V5MnFe4 [P4/mmm], (1 0 1) slab, thickness t = 11.1 Å; DFT-PBEsol; work function φ 4.3 eV
chalcopyrite CGSe, (1 1 0) slab, thickness t = 4.0 Å; DFT-r2SCAN; electron affinity 3.5 eV [expt.: CuGaSe2 (I-42d): electron affinity = 4 eV]
W2Ru5Ir [I4/mmm], neutral point defect V_Ru (next to 8 Ru and 4 W), 32-atom supercell; SOGGA; electronic density of states near the Fermi level (within about 0.4 eV) 0.821 states/eV per atom
MgYPd2 [P4/mmm]; DFT-HSE06 (remark: doubtful: it includes the strain energy of another functional's geometry); heat of formation -0.9 eV per atom
gallium orthoniobate (GaNbO4) [Pnc2]; DFT-PBEsol (remark: without LO-TO splitting); highest optical phonon frequency at Γ 838 1/cm
Li2MgTiO4 [I-4m2], (1 0 0) slab, thickness t = 10.1 Å; HSEsol; VBM depth below vacuum 6.7 eV
Ba2LaRuS2O4 [I4/mmm]; DFT-HSE06 (remark: not the ground state); net magnetic moment μ 0.3 Bohr magnetons per atom
BaSrGe3 [Cmcm], (001) surface, 8.4 Å film; PET-OMAD-S (machine-learned potential); γ_surf 0.5 J m-2